## the reaction Ru(C2H5)Cp(CO)2* → Ru(C2H4)Cp(CO)2* + H* on Ru(0001) precovered with 10.1 O per nm², 1.59 nm² cell
r2SCAN+rVV10//rev-vdW-DF2 results
remark: the same calculation in rev-vdW-DF2 missed its lab check on clean surfaces' barriers; it binds differently on the clean surface
change in apparent activation energy relative to the clean surface, both measured from the gas phase: 2.01 eV

## EtSH adsorbed on AlN(0001), with NH2 on three in four of the top Al atoms and NH3 on the rest, molecular adsorption, coverage 1.00 nm⁻²
rev-vdW-DF2//r2SCAN+rVV10 results
remark: not checked against measurements; the slab has an unscreened polarization field
adsorbate binding energy Eb (more negative = stronger binding): -0.35 eV

## dissociation of MnCl(CO) into Mn(CO) and Cl in the gas phase
ωB97M-V//ωB97X-D3(BJ) results
remark: not checked against measurements; a ligand is only loosely held, with no true bond
bond dissociation energy at 0 K: 3.92 eV

## gaseous Mo(EtCp)H2⁺, triplet, rearranged, cation of: (ethylcyclopentadienyl)dihydridomolybdenum
r2SCAN-D4//ωB97X-D3(BJ) results
singlet–triplet splitting ΔEST (singlet minus triplet, no ZPE): 0.25 eV
quintet–triplet electronic energy gap (EQ − ET): 0.28 eV

## low-density a-InGaZnO4 (ρ = 5.24 g/cm³), O atom (bonded to 1 In, 1 Ga and 1 Zn at 1.85 to 2.08 Å), undefected host, quenched structure no. 4
HSE06 on r2SCAN geometries results
remark: such values missed their lab check; a learned potential made the glass
¹⁷O C_Q: 5.70 MHz

## amorphous In-Ga-Zn-O (In:Ga:Zn = 4:1:1), In atom (bonded to 5 O; 2.79 Å from the defect) at interstitial H (charge -1; as H on metal; nearest metals Zn at 1.8 Å, In at 1.8 Å, In at 2.8 Å, Ga at 2.9 Å and In at 3.0 Å)
r²SCAN results
remark: not checked against measurements; a learned potential made the glass; usually not the lowest form at this charge; without the cell's charged background, about 0.2 eV higher per unit of positive charge; with the core hole its sign may differ
ΔEB(In 1s, initial state) with respect to the pristine-film In average: 0.12 eV
initial-state In 1s core-level binding energy shift relative to the same atom in the defect-free structure: 0.01 eV

## amorphous In-Ga-Zn-O (In:Ga:Zn = 2:1:3), O atom (neighbours Ga at 1.84 Å (which has 3 O), Zn at 2.00 Å (4 O), In at 2.40 Å (5 O), In at 2.46 Å (6 O); 2.54 Å from the defect) at an O vacancy (charge +1; the missing O was bonded to 1 Ga and 3 Zn; nearest metals Ga at 1.8 Å, Zn at 1.9 Å, Zn at 2.4 Å, Zn at 2.4 Å and Zn at 3.3 Å)
LAK on r2SCAN geometries results
remark: a learned potential made the glass; it may ionize in a larger cell; this form is never the stable one in HSE06
s-orbital spin population in the atom's PAW sphere: 0.004 electrons
α minus β p-electron population in the atom's PAW sphere: 0.055 electrons

## reaction CH2(SiCl3)2(g) + e⁻ → SiCl3CH2(g) + SiCl3⁻(g), parent molecule: bis(trichlorosilyl)methane
r2SCAN-D4//ωB97X-D3(BJ) results
remark: not checked against measurements
thermodynamic threshold energy at 0 K: 0.90 eV